Simulation summary

Crystal & System & Method & Remark & Result \\
\hline
amorphous InGaZnO4 (cooled at 270 K/ps) & O atom (bonded to 3 Ga and 1 Zn; to 3 Ga without the defect; 3.77 Å from the defect) at an O vacancy (charge +2; the missing O was bonded to 1 In, 2 Ga and 1 Zn; nearest metals Ga at 2.1 Å, In at 2.2 Å, Ga at 2.3 Å, Zn at 2.4 Å and Ga at 3.6 Å) & HSE06 on r2SCAN geometries & such values missed their lab check; a learned potential made the glass & C_Q (e²qQ/h) of ¹⁷O -4.36 MHz \\
α-quartz SiO2(0001) with a geminal silanol surface concentration of 9.7 × 10¹⁴ cm⁻² & F atom (bonded to Si of the surface) of reacted F2 (split into FHO (with OH from the slab, with no bond to the surface) and F (on Si)), areal coverage of 0.70 per square nanometer & r2SCAN+rVV10 & other products may be lower & adsorbate–surface F–Si bond length 1.58 angstrom; vertical distance above the highest heavy atom of the adsorbate-free surface -0.4 angstrom \\
the aqueous cleavage of the B-F bond of [B(OH)3-F]⁻ by water (helped by HF) & 3 further explicit waters, etchant at 1 mol/L, dissociative path & ωB97M-V/SMD//B3LYP-D4 & this method missed its lab check; the change with temperature is unreliable & Gibbs free energy barrier at 80 °C (largest rise from the reactants or any preceding minimum) 45.3 kJ mol⁻¹; per-bond log10 TST rate (rate in s⁻¹) for 1 M etchant at T = 80 °C 6.2 \\
SiHCl3 adsorption complex on clean Ni(111) & molecular adsorption, coverage 1.20 nm⁻² & r2SCAN+rVV10 & at best metastable, as a reacted form is lower in r2SCAN+rVV10 & shortest nonbonded Cl···Ni distance between adsorbate Cl and surface Ni 3.07 angstrom; largest Si-Cl bond length change upon adsorption 0.004 angstrom; largest Si-H bond length change upon adsorption 0.000 angstrom \\